At the PBE level, La6OsI10 (space group P-1) shows a calculated band gap of 0.2 eV.
According to HSE06, LiLu2NbO6 (space group R3) has a calculated band gap of 5.4 eV.
According to r2SCAN, ScNi (space group Pnma) has a calculated band gap of 0.0 eV.
According to HSE06, WTeSe (space group #186) has a calculated band gap of 1.3 eV.
According to r2SCAN+rVV10, GdLuCu₂Se₄ (space group #11) has a calculated band gap of 1.4 eV.
According to r2SCAN, NbFe2Co4Al (space group P4/mmm) has a calculated band gap of 0.0 eV.
According to HSE06, Bi₂ThO₄F₂ (space group #12) has a calculated band gap of 3.8 eV.
At the rev-vdW-DF2 level, KBe₄AsSe₃ (space group #38) shows a calculated band gap of 2.4 eV.
At the r2SCAN level, TiRuBe₂ (space group #225) shows a calculated band gap of 0.0 eV.
At the HSE06 level, PbS (space group P213) shows a calculated band gap of 1.9 eV. When PbS (Fm-3m) is measured, the band gap is 0.42 eV (300 K).
At the r2SCAN level, PbCdF₄ (space group #141) shows a calculated band gap of 4.3 eV.
According to PBE, HfCo₂Si₂ (space group #139) has a calculated band gap of 0.0 eV.
At the an optimally tuned hybrid level, LiScSi2O6 (space group C2/c) shows a calculated band gap of 9.0 eV.
According to PBE, RbPt₂Se₃ (space group #166) has a calculated band gap of 1.0 eV.
At the r2SCAN level, ZrNi₂Be (space group #62) shows a calculated band gap of 0.0 eV.
According to HSE06, Rb₂PdI₅ (space group #12) has a calculated band gap of 0.7 eV.